Formula; Space group; Case; Functional; DOS near E_F (about ±0.4 eV) [states/eV per atom]
ZrMo2N3; P63/mcm; neutral Mo vacancy, 36-atom cell; WC; 0.398
SiTaW; Pnma, orthorhombic; molybdenum replacing tantalum, 1 in 8; r2SCAN; 0.565